crystal	functional	threshold voltage [V]	channel charge per unit area [10¹²/cm²]	WF_eff [eV]	work of separation [J/m2]
TiN electrode on a bilayer dielectric of 1.8-nm-thick HfO2 and 0.4-nm-thick SiO2 with 3 nitrogen atom(s) in the oxygen plane	LDA	0.0558	13.7	4.25	7.79